| Formula | Symmetry | System | Functional | Remark | Result |
|---|---|---|---|---|---|
| Ti2ZnN | P63/mmc | P substituting for N, 1 in 8 | r2SCAN meta-GGA | - | density of states within about 0.4 eV of the Fermi level 0.523 states/eV per atom |
| Zr5TaZn4 | P4/mmm | - | r2SCAN+D3(BJ)-ATM | - | density of states within about 0.4 eV of the Fermi level 0.710 states/eV per atom |
| TaNb3VN5 | Amm2 | neutral missing Ta atom, 50-atom supercell | r2SCAN meta-GGA | - | density of states within about 0.4 eV of the Fermi level 0.190 states/eV per atom; spin polarisation near the Fermi level 5.48 %; net spin moment of the cell 0.984 μB; largest spin moment on one atom 0.535 μB |
| Ba4ZrTa3O12 | R-3m | - | r2SCAN meta-GGA | - | density of states within about 0.4 eV of the Fermi level 0.171 states/eV per atom |
| PdCuP2O7 | C2 | - | BEEF-vdW | not the ground state | density of states within about 0.4 eV of the Fermi level 0.518 states/eV per atom; spin polarisation near the Fermi level -6.68 %; largest spin moment on one atom 0.658 μB |
| Ca3LaNi8 | R3m | - | r2SCAN-L | - | density of states within about 0.4 eV of the Fermi level 0.772 states/eV per atom |
| Sc3ZrSb2 | P-4m2 | neutral Zr-on-Sb antisite, 24-atom cell | DFT (PBEsol) | - | density of states within about 0.4 eV of the Fermi level 0.913 states/eV per atom |
| Ni6TiSi4 | P-6m2 | - | r2SCAN meta-GGA | - | density of states within about 0.4 eV of the Fermi level 0.505 states/eV per atom |
| molybdenum diphosphide (MoP2) | Cmc21 | P-site As (5-fold site), As doping level: 6.25% | r2SCAN meta-GGA | - | density of states within about 0.4 eV of the Fermi level 0.167 states/eV per atom |
| Ca2Rh2As | P-1 | As-site Bi, on 1 of 6 sublattice sites | r2SCAN meta-GGA | - | density of states within about 0.4 eV of the Fermi level 0.346 states/eV per atom |
| PdAu4In | C2/m | neutral missing In atom, 36-atom supercell | DFT (PBEsol) | - | density of states within about 0.4 eV of the Fermi level 0.319 states/eV per atom |
| Zr4Ru5Ga | P4/mmm | - | r2SCAN meta-GGA | - | density of states within about 0.4 eV of the Fermi level 0.270 states/eV per atom |